First-principles data

* Ag2BaF8Zn [P-1], neutral F self-interstitial, 36-atom supercell, elemental reference states: r2SCAN+rVV10 (remark: doubtful: it includes the strain energy of another functional's geometry) E_form -1.51 eV